Computed values

YSeCl (No. 216) by GW (G0W0 from PBE) -> calculated Eg^dir 3.731 eV, median photon energy of the optical transitions 6.943 eV
Hg2ZnCdSTe3 (No. 38) by evGW0@r2SCAN -> calculated band gap Eg 0.62 eV